First-principles data

MgSF in C2/m
functional: SevenNet-0 (machine-learned potential)
wavenumber of the lowest-lying optical phonon at the Brillouin zone centre (negative if imaginary): 34.03 1/cm

Sr2SnTe3Se in Ama2
functional: DFT (r2SCAN)
wavenumber of the lowest-lying optical phonon at the Brillouin zone centre (negative if imaginary): 33.98 1/cm

AlGa2BAs4 in P3m1, on the lattice of Ga2AlBP4
functional: DFT (r2SCAN)
wavenumber of the lowest-lying optical phonon at the Brillouin zone centre (negative if imaginary): 41.47 1/cm

skutterudite iridium triantimonide, -1.6% biaxial strain in the (111) plane
functional: DFT (r2SCAN)
wavenumber of the lowest-lying optical phonon at the Brillouin zone centre (negative if imaginary): 85.08 1/cm
lattice thermal conductivity (κxx + κyy + κzz)/3 at 300 K: 19.16 W/mK
κ_lat ⊥ c at 300 K: 19.33 W/mK
κph ∥ c at 300 K: 18.83 W/mK
κl,avg (300 K, no isotope scattering): 19.36 W/mK
measured: unstrained IrSb3 (skutterudite, Im-3): thermal conductivity 20 W/(m K) (polycrystal, 298 K, hot-pressed), thermal conductivity 16 W/(m K) (298 K, lattice part)

Sc2Se2Te in R3m
functional: r2SCAN+rVV10
wavenumber of the lowest-lying optical phonon at the Brillouin zone centre (negative if imaginary): 60.06 1/cm

In3GaN3Sb in Pmm2
functional: hybrid DFT (HSE06)
wavenumber of the lowest-lying optical phonon at the Brillouin zone centre (negative if imaginary): 39.78 1/cm

Hg3In3As2PSe3 in Cm
functional: DFT (r2SCAN)
wavenumber of the lowest-lying optical phonon at the Brillouin zone centre (negative if imaginary): 26.73 1/cm

Ta2NaKO6 in Fm-3m, -1.5% biaxial strain in the (001) plane
functional: DFT-PBEsol
wavenumber of the lowest-lying optical phonon at the Brillouin zone centre (negative if imaginary): -112.5 1/cm

La2MgSiO6 in R-3
functional: DFT (r2SCAN)
wavenumber of the lowest-lying optical phonon at the Brillouin zone centre (negative if imaginary): 44.23 1/cm
orientationally averaged electronic relative permittivity εr,∞: 4.362
long-wavelength index of refraction (isotropic average): 2.089
birefringence Δn (ne − no): -0.018

NiAlP in P63/mmc
functional: SevenNet-l3i5 (machine-learned potential)
wavenumber of the lowest-lying optical phonon at the Brillouin zone centre (negative if imaginary): -135.6 1/cm

B2AsN in P-4m2, at 8 GPa
functional: DFT (r2SCAN)
wavenumber of the lowest-lying optical phonon at the Brillouin zone centre (negative if imaginary): 330.2 1/cm

Cd3Zn2SSe4 in Imm2, +1.5% biaxial strain in the (001) plane
functional: PET-OMAD-S+D3(BJ) (machine-learned potential)
wavenumber of the lowest-lying optical phonon at the Brillouin zone centre (negative if imaginary): 36.26 1/cm

Sr2PbO4 (strontium orthoplumbate) in I4/mmm, on the lattice of Sr2GeO4
functional: DFT-PBEsol
wavenumber of the lowest-lying optical phonon at the Brillouin zone centre (negative if imaginary): -109.5 1/cm
orientationally averaged electronic relative permittivity εr,∞: 4.348
long-wavelength index of refraction (isotropic average): 2.085
birefringence Δn (ne − no): 0.034

ZnNi3Ag2 in P4/mmm
functional: hybrid DFT (HSE06)
remark: doubtful: it relaxed to a cell whose proportions differ from the given one's by over 8%
wavenumber of the lowest-lying optical phonon at the Brillouin zone centre (negative if imaginary): 100.8 1/cm

YRuSi in P4/nmm
functional: hybrid DFT (HSE06)
wavenumber of the lowest-lying optical phonon at the Brillouin zone centre (negative if imaginary): 129.8 1/cm

Zn5Se2Te3 in I-4m2
functional: DFT-PBEsol
wavenumber of the lowest-lying optical phonon at the Brillouin zone centre (negative if imaginary): 43.23 1/cm